DFT results

Calculations on gaseous Ni(C14H14) (C14H14 has SMILES C(=CCc1cc[cH-]c1)Cc1cc[cH-]c1) (from the crystal with space group P21/c, 8 formula units per primitive cell) with r²SCAN on an unrelaxed geometry taken from a crystal yield a relative energy of S = 0, referenced to S = 1 of 92 kJ mol⁻¹.